| Formula | Space group | Case | Functional | Remark | Result |
|---|---|---|---|---|---|
| half-Heusler BiHfRh | - | - | HSE06 | - | ε∞ 16.9; refractive index (RI) 4.11; birefringence 0.000; reflectivity below the band gap 0.370; electronic polarizability 13.0 Å³ per formula unit |
| Al₄Co₅Ga | #123 | - | r2SCAN | - | per-axis rms displacement of Co atoms from equilibrium at 0 K 0.037 Å; per-axis rms displacement of Ga atoms from equilibrium at 0 K 0.037 Å; per-axis rms displacement of Al atoms from equilibrium at 0 K 0.045 Å |
| Cu₂Ga₂S₃Te | #5 | p-type conduction | HSE06 with spin–orbit coupling | - | highest power factor normalised by the relaxation time at 300 K with a Seebeck coefficient of magnitude no less than 100 microvolts per K 11 ×10¹⁰ W/(m K² s) |
| F₄FeSr | #140 | - | r²SCAN+U and HSE06 | - | wavenumber of the highest-lying longitudinal polar phonon 531 cm-1 |
| Li4NH | I41/a | holes | HSE06 with spin–orbit coupling | - | Seebeck coefficient at 300 K and a carrier concentration of 1e+18 cm⁻³ 750 μV K⁻¹; Seebeck coefficient at 300 K and a carrier concentration of 1e+19 cm⁻³ 552 μV K⁻¹; Seebeck coefficient at 300 K and a carrier concentration of 1e+20 cm⁻³ 354 μV K⁻¹; Seebeck coefficient at 300 K and a carrier concentration of 1e+21 cm⁻³ 159 μV K⁻¹ |
| HfP₂Se₆ | #146 | T = 300 K | r²SCAN+rVV10 | - | upper cut-off frequency enclosing 50% of the integrated spectral thermal conductivity κ(ω) for 100 nm grains 36 cm-1; upper cut-off frequency enclosing 90% of the integrated spectral thermal conductivity κ(ω) for 100 nm grains 83 cm-1 |
| AlBa₂H₇ | #15 | - | r2SCAN | - | mean LO phonon frequency ωLO 90 meV |
| Na2Er2O(BO3)2 | P21/c | - | r2SCAN | - | root-mean-square displacement of boron atoms along a at 298 K 0.072 Å; rms displacement u_rms of B along [010] at T = 298 K 0.075 Å; rms thermal displacement of B atoms parallel to c at 298 K 0.075 Å; root-mean-square displacement of oxygen atoms along a at 298 K 0.081 Å; rms displacement u_rms of O along [010] at T = 298 K 0.093 Å; rms thermal displacement of O atoms parallel to c at 298 K 0.088 Å |
| half-Heusler AuMnSn | - | - | PBEsol | - | EPC constant λ for minority-spin electrons 0.092; minority-spin transport electron-phonon coupling constant 0.093 |
| Bi₂O₆S | #15 | p-type conduction | r²SCAN with spin–orbit coupling | - | Seebeck coefficient at 900 K and a carrier concentration of 1e+18 cm⁻³ 751 μV K⁻¹; Seebeck coefficient at 900 K and a carrier concentration of 1e+19 cm⁻³ 553 μV K⁻¹; Seebeck coefficient at 900 K and a carrier concentration of 1e+20 cm⁻³ 356 μV K⁻¹; Seebeck coefficient at 900 K and a carrier concentration of 1e+21 cm⁻³ 168 μV K⁻¹ |
| Hf₂Si | #140 | - | PBEsol with spin–orbit coupling | - | ħω_p,a 2.8 eV; c-axis plasma frequency 4.7 eV |
| AsO₅V | #62 | conduction electrons | r²SCAN with spin–orbit coupling | The electrons are so heavy that they may hop rather than move in bands, which the calculation assumes | peak thermoelectric power factor per relaxation time at 300 K 9.2 ×10¹⁰ W/(m K² s); peak thermoelectric power factor per relaxation time at 600 K 12 ×10¹⁰ W/(m K² s); peak thermoelectric power factor per relaxation time at 900 K 12 ×10¹⁰ W/(m K² s) |
| AsPdY | #62 | p-type conduction | HSE06 with spin–orbit coupling | - | peak thermoelectric power factor per relaxation time at 300 K 6.3 ×10¹⁰ W/(m K² s); peak thermoelectric power factor per relaxation time at 600 K 6.2 ×10¹⁰ W/(m K² s); peak thermoelectric power factor per relaxation time at 900 K 7.3 ×10¹⁰ W/(m K² s) |
| Ga2S3 | Cm | at 600 K | r²SCAN+rVV10 | - | κL along a 1.8 W/m·K; b-axis lattice thermal conductivity 7.2 W/m·K; lattice thermal conductivity along the c axis 2.3 W/m·K |
| CPbTi₂ MAX phase | - | - | r2SCAN | - | vibrational free energy F_vib at T = 50 K 53 meV/atom; vibrational free energy F_vib at T = 100 K 50 meV/atom; vibrational free energy F_vib at T = 200 K 37 meV/atom; vibrational free energy F_vib at T = 298 K 16 meV/atom; vibrational free energy F_vib at T = 600 K -89 meV/atom; vibrational free energy F_vib at T = 1000 K -285 meV/atom |
| Ba2SrSeO6 | Fm-3m | electrons | HSE06 with spin–orbit coupling | - | Seebeck coefficient at 600 K and a carrier concentration of 1e+18 cm⁻³ -499 μV K⁻¹; Seebeck coefficient at 600 K and a carrier concentration of 1e+19 cm⁻³ -305 μV K⁻¹; Seebeck coefficient at 600 K and a carrier concentration of 1e+20 cm⁻³ -142 μV K⁻¹; Seebeck coefficient at 600 K and a carrier concentration of 1e+21 cm⁻³ -82 μV K⁻¹ |